Calculated properties

Task: estimate the vdW-DF2 result for monoclinic AgNCS (No. 11).
Answer: mean electron effective mass 0.76 m_e

Task: estimate the HSE06 result for a neutral Au vacancy defect in tetragonal ZnAu$_2$Pt (No. 123) (32-atom simulation cell).
Answer: density of states within about 0.4 eV of the Fermi level 0.160 states/eV per atom

Task: estimate the PBEsol result for a neutral Ge-on-Al antisite in tetragonal AlZn$_4$Ca$_2$Ge$_3$ (No. 115) (relative to the pure elements, supercell of 40 atoms).
Answer: formation energy 0.04 eV

Task: estimate the PBEsol result for a neutral Se-on-S antisite (site 2 of 2) in trigonal ZrHf$_3$S$_2$Se$_6$ (No. 156) (relative to the pure elements, supercell of 36 atoms) (remark: doubtful: it includes the strain energy of another functional's geometry).
Answer: formation energy 0.37 eV

Task: estimate the MACE-MPA-0+D3(BJ) (machine-learned potential) result for a substitutional Zr impurity at the Sc site in a sheet of scandium oxybromide (ScOBr) (on 1 of 8 sublattice sites).
Answer: substitution energy 0.62 eV

Task: estimate the LDA+U result for a substitutional Hf impurity at the Ca site in cubic calcium fluoride (on 1 of 8 sublattice sites).
Answer: net spin moment of the cell 1.926 μB and largest spin moment on one atom 1.126 μB

Q: What does r²SCAN give for a substitutional Bi impurity at the Ge site (site 2 of 6) in monoclinic Ge$_6$Si$_5$C (No. 6) (on 1 of 12 sublattice sites)?
A: The density of states within about 0.4 eV of the Fermi level is 0.123 states/eV per atom.

Task: estimate the r²SCAN+D3(BJ) result for Sb2AsSe2 (C2/m).
Answer: volume 26.5 Å³/atom

Task: estimate the HSE06 result for B substituting for Zn in ZnN6 (P1) (1 in 4).
Answer: lattice constant a 5.369 Å, lattice constant b 5.904 Å, lattice constant c 7.281 Å, mean distance from the doped site to its 4 nearest neighbours 1.559 Å and change in volume per atom -8.845 %

Task: estimate the PBEsol result for the tetragonal CuAu$_8$(001) surface (No. 139) (7.9 Å thick).
Answer: density of states within about 0.2 eV of the Fermi level 0.327 states/eV per atom

Q: What does optPBE-vdW give for monoclinic Au$_5$Ta (No. 12) (remark: doubtful: it includes the strain energy of another functional's geometry)?
A: The formation energy is 0.02 eV/atom.

Task: estimate the r²SCAN+rVV10 result for monoclinic SnTa$_2$Te$_6$ (No. 12).
Answer: formation energy -0.33 eV/atom

Task: estimate the r²SCAN result for a substitutional Zn impurity at the Ni site in tetragonal Cu$_2$NiMo (No. 99) (on 1 of 8 sublattice sites).
Answer: lattice constant a 2.590 Å, lattice constant c 7.333 Å, mean distance from the doped site to its 12 nearest neighbours 2.597 Å and change in volume per atom 0.700 %

Q: What does PET-OMAD-S (machine-learned potential) give for monoclinic Sn$_2$SrRb$_2$S$_4$ (No. 12)?
A: The shear modulus (Hill average) is 10.59 GPa, the Young's modulus (Hill average) is 27.57 GPa, the highest zone-centre vibration of the computed cell is 292.3 cm⁻¹, the Poisson's ratio (Hill average) is 0.301, the longitudinal speed of sound in a polycrystal is 3.088 km/s and the transverse speed of sound in a polycrystal is 1.646 km/s.

Q: What does PBEsol give for CsRbBrI (P4/mmm)?
A: The formation energy is -1.75 eV/atom.

Task: estimate the HSE06 result for the (100) surface of La5NS4 (R-3m) (13.6 Å film).
Answer: density of states within about 0.2 eV of the Fermi level 0.363 states/eV per atom

Task: estimate the LDA result for a substitutional Pt impurity at the Ni site in monoclinic CuNiLi$_2$O$_4$ (No. 10) (on 1 of 4 sublattice sites) (remark: doubtful: it includes the strain energy of another functional's geometry).
Answer: substitution energy 0.80 eV

Q: What does HSE06 give for the orthorhombic Zn$_2$Ag$_3$Mg$_3$(100) surface (No. 71) (8.3 Å thick)?
A: The work function is 3.66 eV.

Task: estimate the TASK result for the trigonal CdPb$_2$Se$_2$Te(10-10) surface (No. 164) (11.1 Å thick).
Answer: electron affinity 3.49 eV

Q: What does HSE06 give for the trigonal CrLiSe$_2$(10-10) surface (No. 164) (9.5 Å thick)?
A: The largest spin moment on one atom is 3.158 μB.

Q: What does PBE0+SOC give for tetragonal In$_4$SiCS$_2$ (No. 121)?
A: The shear modulus (Hill average) is 33.54 GPa, the Young's modulus (Hill average) is 86.85 GPa, the highest zone-centre vibration of the computed cell is 585.9 cm⁻¹, the energy of mixing from In2CS and In2SiS in the P-4m2 structure is -1.568 meV/atom, the Poisson's ratio (Hill average) is 0.295 and the longitudinal speed of sound in a polycrystal is 4.827 km/s.

Task: estimate the PBEsol result for a neutral Ga-on-Al antisite in tetragonal Al$_2$Ga$_2$Eu (No. 139) (relative to the pure elements, supercell of 25 atoms).
Answer: formation energy 0.00 eV

Q: What does HISS give for rhombohedral Al$_4$GaN$_2$As$_3$ (No. 160)?
A: The calculated band gap is 0.00 eV.

Q: What does HSE06+D3(BJ) give for a neutral O vacancy defect (3-fold site) in orthorhombic NaH$_3$O$_2$ (No. 61) (relative to the pure elements, supercell of 48 atoms) (remark: doubtful: it includes the strain energy of another functional's geometry)?
A: The formation energy is 3.85 eV.